{"formula": "polar orthorhombic (Pca21) HfO2 with Ca on 3.12% of the cation sites and W on 3.12% of the cation sites", "case": "stress-free, one quasi-random Hf30CaWO64 cell, single domain, axis 1 the long one and 3 along the polarization as counted from fluorite", "xc": "HSE06", "remark": "not checked against measurements", "d33 [pm/V]": -1.7, "d31 [pm/V]": -6.4, "d32 [pm/V]": -1.3, "d15 [pm/V]": -4.6, "d24 [pm/V]": 5.6, "d33,f with in-plane substrate clamping, along c [pm/V]": -3.58}
{"formula": "wurtzite ZnO with Y on 12.5% of the cation sites and compensating vacancies on 6.25% of the cation sites", "case": "stress-free, one quasi-random Zn39Y6O48 cell, single domain", "xc": "LDA", "remark": "the same calculation in r2SCAN+rVV10 missed its lab check", "d33 [pm/V]": 13.7, "d31 [pm/V]": -6.0, "d15 [pm/V]": -13.4, "d33,f with in-plane substrate clamping, along c [pm/V]": 7.97}
{"formula": "polar Pca2₁ Hf0.5Zr0.5O2 with cation-site La and anion-site H fractions of 3.12% and 1.56% respectively", "case": "stress-free, one quasi-random Zr16Hf15LaO63H cell, single domain, axis 1 the long one and 3 along the polarization as counted from fluorite", "xc": "PBEsol", "remark": "not checked against measurements", "d33 [pm/V]": -2.4, "d31 [pm/V]": -2.6, "d32 [pm/V]": -2.3, "d15 [pm/V]": -2.9, "d24 [pm/V]": 8.1, "d33,f with in-plane substrate clamping, along c [pm/V]": -4.02}
{"formula": "polar orthorhombic (Pca21) Hf0.5Zr0.5O2 with La on 9.38% of the cation sites and V on 9.38% of the cation sites", "case": "stress-free, one quasi-random Hf13Zr13La3V3O64 cell, single domain, axis 1 the long one and 3 along the polarization as counted from fluorite", "xc": "r2SCAN", "remark": "not checked against measurements; the polar phase is strongly distorted; uncertain, as one strain is very soft; functionals disagree widely", "d33 [pm/V]": -57.8}
{"formula": "polar orthorhombic (Pca21) Hf0.5Zr0.5O2 with Al on 3.12% of the cation sites and P on 3.12% of the cation sites", "case": "stress-free, one quasi-random Hf15Zr15AlPO64 cell, single domain, axis 1 the long one and 3 along the polarization as counted from fluorite", "xc": "r2SCAN", "remark": "not checked against measurements; uncertain, as one strain is very soft", "d33 [pm/V]": -1.7, "d31 [pm/V]": -7.3, "d32 [pm/V]": -2.3, "d15 [pm/V]": -8.0, "d24 [pm/V]": 6.2}
{"formula": "polar Pca2₁ HfO2 with cation-site La and anion-site H fractions of 3.12% and 1.56% respectively", "case": "stress-free, one quasi-random Hf31LaO63H cell, single domain, axis 1 the long one and 3 along the polarization as counted from fluorite", "xc": "r2SCAN+rVV10", "remark": "not checked against measurements", "d33 [pm/V]": -2.2, "d31 [pm/V]": -2.7, "d32 [pm/V]": -1.8, "d15 [pm/V]": -2.6, "d24 [pm/V]": 6.1, "d33,f with in-plane substrate clamping, along c [pm/V]": -3.64}
{"formula": "o-HfO2 (Pca2_1) anion-doped with Se on 3.12% of the anion sublattice", "case": "stress-free, Hf32O62Se2 cell, single domain, axis 1 the long one and 3 along the polarization as counted from fluorite", "xc": "HSE06", "remark": "not checked against measurements", "d33 [pm/V]": -2.1, "d31 [pm/V]": -2.6, "d32 [pm/V]": -3.1, "d15 [pm/V]": -3.4, "d24 [pm/V]": 8.2, "d33,f with in-plane substrate clamping, along c [pm/V]": -3.87}
{"formula": "polar orthorhombic (Pca21) Hf0.5Zr0.5O2 with Si on 3.12% of the cation sites and Ce on 3.12% of the cation sites", "case": "stress-free, one quasi-random Hf15Zr15SiCeO64 cell, single domain, axis 1 the long one and 3 along the polarization as counted from fluorite", "xc": "PBEsol", "remark": "not checked against measurements", "d33 [pm/V]": -2.0, "d31 [pm/V]": -2.2, "d32 [pm/V]": -2.6, "d15 [pm/V]": -1.7, "d24 [pm/V]": 9.7, "d33,f with in-plane substrate clamping, along c [pm/V]": -3.64}